Simulation summary

Formula; System; Functional; Remark; Energy to split into adsorbed clusters of 3 and 2 atoms [eV]
a 5-atom Sn cluster on β-Si3N4(10-10) with 4.5 NH2 and 4.5 NH per nm²; lowest form found, unreacted with the surface; rev-vdW-DF2; the same calculation in r2SCAN+rVV10 missed its lab check; 2.73